{"compound": "tetragonal intermetallic TaMn4Al3", "space_group": "P4/mmm", "system": "(110) facet, d_slab = 4.2 Å", "method": "r2SCAN+rVV10", "calculated energy band gap [eV]": 0.00}
{"compound": "tetragonal KMoPO5Cl", "space_group": "P4/nmm", "system": "(100) facet, d_slab = 9.7 Å", "method": "PBEsol", "total magnetic moment per atom [μ_B/atom]": 0.11}
{"compound": "SrAuZnSi2", "space_group": "I-4m2", "system": "neutral Au vacancy, 25-atom cell", "method": "r2SCAN+SOC", "density of states within about 0.4 eV of the Fermi energy [states/eV per atom]": 0.245}
{"compound": "SnGe4SiN8", "space_group": "F-43m", "system": "neutral N vacancy (next to 3 Ge and 1 Si), 28-atom cell", "method": "r2SCAN", "mean radial shift ⟨Δr⟩ of the defect's first neighbours (negative if inward) [Å]": 0.040, "maximum host-atom displacement [Å]": 0.088}